Calculated properties

[r2SCAN] Al2 Co1 Ni1 [I4/mmm]: DOS within ~0.2 eV of E_F = 0.664 states/eV per atom